First-principles data

According to DFT-r2SCAN, tetragonal LiKSiAs2 (I-4m2, #119) has a magnetic moment of 0.00 μB/atom.
According to DFT-r2SCAN, monoclinic WV4O13 (Pm, #6) has a formation energy from the elements of -2.42 eV per atom.
According to DFT (LDA), tetragonal AmCsCl3 (P4/mbm, #127) has an absorption length at 30.4 nm (TDDFT) of 46.9 nm, an absorption length at 58.4 nm (TDDFT) of 14.5 nm, a reflectivity at 30.4 nm (TDDFT) of 0.43 %, a reflectivity at 58.4 nm (TDDFT) of 3.9 % and a ratio of the absorption depth at 30.4 nm to that at 58.4 nm of 3.2.
At the r²SCAN+U level, tetragonal NiK2F5 (P4/mmm, #123) shows an atomic volume of 16.1 Å3/atom.
According to DFT-r2SCAN, ThCr2Si2-type Rh2SrAs2 has a magnetic moment of 0.00 μB/atom.
At the DFT-r2SCAN level, monoclinic Ge2O3S (C2, #5) shows a magnetic moment of 0.00 μB/atom.
At the DFT-r2SCAN level, hexagonal Sr4Na (P6_3/mmc, #194) shows an atomic volume of 53.9 Å3/atom.
According to r²SCAN+rVV10, RaHfSeS2 (Ima2) (remark: without LO-TO splitting) has an ω_max(Γ) of 410 1/cm.
According to r²SCAN, for the best-conducting or the mean polarisation, hexagonal NiVSb (P6_3/mmc, #194) (remark: above a zero of ε1 at 1.20 eV that is too damped to count) has a lowest plasmon excitation energy (polarization-averaged or polarized along the best-conducting direction) of 19.15 eV.
According to derived from perturbation theory for the dielectric response (r²SCAN), Cs2Hg3Sn2S8 (P-1) has a maximum principal refractive index n_max of 2.34 and an average Sn BEC of 2.96 e.
According to DFT-r2SCAN, hexagonal Ga2Ca4As2S3 (P6_3/mmc, #194) has a formation energy from the elements of -1.69 eV per atom.
At the DFT-r2SCAN level, Ca2Rh2Zn (C2/c) shows a planar-surface αs of 46 %, a −Re(ε)/Im(ε) at a wavelength of 250 nm of 0.47, an optical reflectivity at a wavelength of 250 nm of 42 %, a T_vis (daylight, 10 nm thick film) of 28 % and a 250 nm reflectivity contrast between light polarizations of 9 points.
According to DFT-PBEsol, Sr4SnSi3 (Pmm2) has a λ × mean-squared phonon energy of 92 meV² and an ω_log of 16.0 meV.
At the r²SCAN+rVV10 level, Mg7HgTa4O18 (P3) shows a formation energy from the elements of -2.94 eV per atom.
At the DFT-r2SCAN level, NaGeAs (P63mc) shows a magnetic moment of 0.00 μB/atom.
According to a calculation of effective masses (r²SCAN on HSE06's structure, without spin-orbit coupling), rhombohedral GaAcO3 (R-3c, #167) has a r2SCAN-calculated average mh* of 1.31 m_e, a DOS effective mass of electrons mde of 0.33 m_e, an electron effective mass in the lightest direction of 0.31 m_e, an electron effective mass in the heaviest direction of 0.35 m_e, an energy of the next band above the CBM at the same k-point, relative to the CBM of 1.17 eV and a hole DOS mass of 6.76 m_e.
At the r²SCAN+rVV10 level, Ca3In4N2 (I4/mmm) shows a calculated density of 5.35 g/cc, an energy relative to the most stable decomposition products of 82 meV/atom, a cohesive energy of the solid of 3.59 eV per atom and a N(EF) of 0.24 per eV per atom.
At the DFT-r2SCAN level, Cs2Pt (P63/mmc) shows a calculated smallest direct band-gap energy Eg,dir of 2.08 eV.
According to r²SCAN+rVV10, rhombohedral Ga2Se3 (R3m, #160) has a DOS effective mass of electrons mde of 0.73 m_e, an electron effective mass in the lightest direction of 0.29 m_e, an electron effective mass in the heaviest direction of 0.33 m_e, an energy of the next band above the CBM at the same k-point, relative to the CBM of 1.04 eV, a hole DOS mass of 3.89 m_e and a minimum eigenvalue of the hole effective-mass tensor of 0.41 m_e.
According to DFT-r2SCAN, monoclinic Ti9Nd8O24S6 (C2/m, #12) has a calculated density of 5.16 g/cc and an energy relative to the most stable decomposition products of 43 meV/atom.
According to DFT-r2SCAN, rhombohedral SnTiCa2O6 (R3, #146) has a magnetic moment of 0.00 μB/atom.
According to r²SCAN+rVV10, cubic ZnBa2Cl6 (Fm-3m, #225) has a calculated bandgap energy of 4.24 eV.
At the r²SCAN+rVV10 level, hexagonal LuLa7 (P6_3/mmc, #194) shows a calculated density of 6.80 g/cc, a cohesive energy of the solid of 4.27 eV per atom and a N(EF) of 1.36 per eV per atom.
According to r²SCAN+rVV10, tetragonal Ta2Zr (I4/mmm, #139) has a magnetic moment of 0.00 μB/atom.
At the DFT-r2SCAN level, Ti3Mo2In (P4/mmm) shows an atomic volume of 16.9 Å3/atom.
According to Boltzmann equation in PET-MAD, on a structure that the potential relaxed and DFT didn't, NaReN2 (R3m) (temperature: 300) has a MLIP-BTE ⟨κ_lat⟩ at 300 K of 66.47 W/mK, a largest principal value of the lattice thermal conductivity tensor at 300 K (machine learning interatomic potential, phonon BTE) of 92.60 W/mK, a LTC in the most thermally resistive direction at 300 K from the phonon Boltzmann equation with MLIP force constants of 14.21 W/mK, a highest-to-lowest directional ratio of lattice thermal conductivity κl at 300 K obtained by solving the BTE with a machine learning potential (MLP) of 6.52, an average lattice thermal conductivity without isotope scattering at 300 K from the Boltzmann transport equation with a machine-learned interatomic potential of 67.98 W/mK and a mean ratio of phonon linewidth to phonon frequency at 300 K from the Boltzmann equation with MLIP force constants of 0.5 %.
At the r²SCAN+rVV10 level, Cd2SeCl2 (P3m1) shows a magnetic moment of 0.00 μB/atom.
According to DFT (LDA), Pt5TlAs (P4/mmm) has an absorption length at 30.4 nm (TDDFT) of 9.9 nm, an absorption length at 58.4 nm (TDDFT) of 6.5 nm, a reflectivity at 30.4 nm (TDDFT) of 2.31 % and a reflectivity at 58.4 nm (TDDFT) of 15.6 %.
According to LDA against the same mixture, AlZr2C MAX phase (P6_3/mmc, #194) (compare: mixture) has a LDA decomposition energy (compound minus competing-phase mixture) of 25 meV/atom.
At the r²SCAN+U level, hexagonal WO3 (P6mm, #183) shows a calculated density of 6.34 g/cc and an energy relative to the most stable decomposition products of 18 meV/atom. As measured, WO3 (P21/c) has a density of 7.16 g/cm³.
According to r²SCAN+rVV10, orthorhombic CdAg2TeI2 (Imm2, #44) has an atomic volume of 34.8 Å3/atom.
At the r²SCAN+rVV10, from the Fermi surface level, orthorhombic ZnCuCa2 (Pmma, #51) shows a mean plasma frequency of 4.22 eV.